DFT results

Ga2InN3 (R3, No. 146), ε_[0001] = +1.6%, uniaxial by DFT (r2SCAN) → average transverse strain -0.352 %
zirconium tetraiodide (P-43m, No. 215), (001) plane strained biaxially by -2% by CHGNet 0.3.0+D3(BJ) (machine-learned potential) → average volume per atom 44 Å³ per atom
Ge2ZrTiO6 (Pmm2, No. 25) by MACE-MPA-0 (machine-learned potential) → average volume per atom 14 Å³ per atom
Ba2LiAlO4 (P4/mmm, No. 123) by SevenNet-0 (machine-learned potential) (remark: without LO-TO splitting) → ω_max(Γ) 841 cm^-1